Simulation summary

LaZnGe (#129) by DFT (PBEsol) -> product of resistivity and electron mean free path along the c direction 27.62 10⁻¹⁶ Ω m²
In₂Al₄P₃Bi₃ (#156) by DFT (r2SCAN) -> E_f -0.20 eV per atom
AcLuS₃ (#63) by r²SCAN+D3(BJ)-ATM -> atomic volume 24.5 Å³/atom
cubic monocalcium silicate perovskite, +1% uniaxial strain along [001] by DFT-LDA -> strain energy 0.837 meV per atom, uniaxial stress (+ tensile, − compressive) 3.005 GPa
In2BiSe (R-3m) by PET-MAD-S 1.6 (machine-learned potential) -> atomic volume 27.9 Å³/atom
PtPd2 (Cmcm) by hybrid DFT (HSE06) -> electronic density of states near the Fermi level (within about 0.2 eV) 1.236 states/eV per atom
hexagonal tripotassium bismuthide (#194) by DFT (PBEsol) -> elastic tensor component C44 4.45 GPa, ν (Hill average) 0.286, isotropic aggregate VP 2.522 km/s, polycrystalline transverse sound velocity 1.381 km/s, elastic-constant Debye temperature TD 129.8 K
Ta₆MoRh (#65), on the lattice of V6MoRh by DFT (PBEsol) -> electronic density of states near the Fermi level (within about 0.2 eV) 0.434 states/eV per atom